Simulation summary

Formula; System; Functional; Remark; Eth (thermochemical, 0 K) [eV]
gas-phase dissociative ionization e⁻ + IrCp(cod) → IrCp⁺ + cod + 2 e⁻; cod: 1,5-cyclooctadiene; PBE0-D3(BJ)//ωB97X-D3(BJ); not checked against measurements; 11.76
gas-phase dissociative electron attachment e⁻ + Sn(tBu)(NMe2)2 → Sn(NMe2)2⁻ + tBu; -; r2SCAN-D4//ωB97X-D3(BJ); not checked against measurements; -0.08
the gas-phase dissociative ionization e⁻ + NbCl5(OH2) → NbCl5 + H2O⁺ + 2 e⁻; -; B2GP-PLYP-D3(BJ)//ωB97X-D3(BJ); not checked against measurements; 13.11
gas-phase electron-impact dissociative ionization RuO2H + e⁻ → H⁺ + RuO2 + 2e⁻; -; B2GP-PLYP-D3(BJ)//ωB97X-D3(BJ); not checked against measurements; 16.22
the gas-phase dissociative electron attachment e⁻ + Al(NEt2) → Al + NEt2⁻; -; CCSD(T)//ωB97X-D3(BJ); not checked against measurements; 3.00
IrHF⁺ + F + 2e⁻ channel in electron ionization of gaseous IrHF2; -; B2GP-PLYP-D3(BJ)//ωB97X-D3(BJ); not checked against measurements; 14.14
electron-attachment-induced fragmentation of vapor-phase SbO2Br into SbOBr⁻ and neutral O; -; CCSD(T)//ωB97X-D3(BJ); not checked against measurements; 0.39
gas-phase dissociative ionization e⁻ + SnCl4(SMe2) → SnCl4⁺ + Me2S + 2 e⁻; -; PBE0-D3(BJ)//ωB97X-D3(BJ); not checked against measurements; 11.62
dissociative (e,2e) reaction of gas-phase TaI yielding Ta⁺ and atomic I; -; CCSD(T)//ωB97X-D3(BJ); "not checked against measurements; includes a large, rough spin-orbit shift; a ground state's spin is unsure; an atom's spin-orbit lowering may be too small"; 9.92
F⁻ + RuF2Cl⁺ ion-pair channel of gas-phase RuF3Cl under electron impact; -; PBE0-D3(BJ)//ωB97X-D3(BJ); "not checked against measurements; a ground state's spin is unsure"; 10.11
gas-phase dissociative ionization e⁻ + GeCpMe3 → GeMe3⁺ + Cp + 2 e⁻; -; B2GP-PLYP-D3(BJ)//ωB97X-D3(BJ); not checked against measurements; 9.13
the gas-phase dissociative ionization e⁻ + Rh(acac)(CO) → Rh(CO) + acac⁺ (rearranged) + 2 e⁻; acac: acetylacetonato; B2GP-PLYP-D3(BJ)//ωB97X-D3(BJ); not checked against measurements; 11.81
the gas-phase dissociative ionization e⁻ + TaCl2(NH2) → TaCl(NH2)⁺ + Cl + 2 e⁻; -; r2SCAN-D4//ωB97X-D3(BJ); "not checked against measurements; a ground state's spin is unsure"; 12.06
the gas-phase dissociative electron attachment e⁻ + AsCl2(SH) → AsCl(SH)⁻ + Cl; -; CCSD(T)//ωB97X-D3(BJ); not checked against measurements; 1.24
gas-phase dissociative ionization e⁻ + SiPh(OMe)2 → Si(OMe)2 + Ph⁺ + 2 e⁻; -; r2SCAN-D4//ωB97X-D3(BJ); not checked against measurements; 10.45
gas-phase dissociative electron attachment e⁻ + Si(CH2Ph)F3 → SiF3⁻ + CH2Ph; -; B2GP-PLYP-D3(BJ)//ωB97X-D3(BJ); "not checked against measurements; spin-contaminated"; 1.53
the gas-phase ion-pair formation e⁻ + SnMe2(SiH3) → SnMe(SiH3)⁺ (rearranged) + CH3⁻ + e⁻; -; PBE0-D3(BJ)//ωB97X-D3(BJ); not checked against measurements; 8.98
RhH(CO)2⁻ formation from gaseous RhH(CO)3 by electron-induced dipolar dissociation with loss of CO⁺; -; ωB97M-V//ωB97X-D3(BJ); not checked against measurements; 14.53
the gas-phase dissociative ionization e⁻ + AlH(NH3) → AlH + NH3⁺ + 2 e⁻; -; PBE0-D3(BJ)//ωB97X-D3(BJ); not checked against measurements; 10.60
dissociative electron attachment to gas-phase TiF2(OH)2 producing TiF2(OH)⁻ and OH; -; PBE0-D3(BJ)//ωB97X-D3(BJ); not checked against measurements; 3.86
electron-attachment-induced fragmentation of vapor-phase TiCl2(OH)2 into TiCl(OH)2⁻ and neutral Cl; -; ωB97M-V//ωB97X-D3(BJ); "not checked against measurements; a ground state's spin is unsure"; 3.19
the gas-phase dissociative electron attachment e⁻ + SiEt(NMe2)2 → SiEt(NMe2)⁻ + NMe2; -; r2SCAN-D4//ωB97X-D3(BJ); not checked against measurements; 2.17
the gas-phase ion-pair formation e⁻ + MoO2Cl2 → MoO2Cl⁺ + Cl⁻ + e⁻; -; B2GP-PLYP-D3(BJ)//ωB97X-D3(BJ); not checked against measurements; 9.92
gas-phase dissociative ionization e⁻ + SnMe(CF3) → SnMe + CF3⁺ + 2 e⁻; -; PBE0-D3(BJ)//ωB97X-D3(BJ); not checked against measurements; 11.41